r²SCAN, of the electrons alone, at long wavelengths run on K4ZnO3 [Cc] finished: birefringence = 0.078, refractive index = 1.703
r²SCAN+U run on SrLaMoTcO6 [P21] finished: bulk modulus = 177 GPa
Boltzmann equation in r²SCAN run on CuV3O8 [P-1], temperature: 300 finished: mean lattice thermal conductivity at 300 K by the Boltzmann equation in r2SCAN = 3.42 W/(m K), lattice thermal conductivity in its worst direction at 300 K by the Boltzmann equation in r2SCAN = 2.24 W/(m K), ratio of the best direction's lattice thermal conductivity to the worst's at 300 K by the Boltzmann equation in r2SCAN = 2.54, mean width of the phonons, as a share of their frequency, at 300 K by the Boltzmann equation in r2SCAN = 2.51 %, share of the lattice thermal conductivity that is tunnelling between modes at 300 K by the Boltzmann equation in r2SCAN = 13.58 %
r²SCAN+rVV10 run on Li3Ti4Pd2Pt2In3Sn [Cm] finished: net moment = 0.00 μB per atom
r²SCAN run on AgInP4S6 [P3] finished: energy of formation = -0.33 eV per atom
r²SCAN's bands fitted to HSE06's (with spin-orbit coupling) run on CsHgScTe3 [Cmcm], temperature: 300, bands: hse06, carriers: holes, doping: 19 finished: band gap of the bands used, in HSE06 with spin-orbit coupling = 1.26 eV
r²SCAN run on CaTiSiF2 [P3m1] finished: volume = 15.8 Å³ per atom
full matrix elements in PBEsol, on HSE06's bands run on SrZn2O3 [Immm] finished: hole mobility from full matrix elements = 14 cm²/(V s)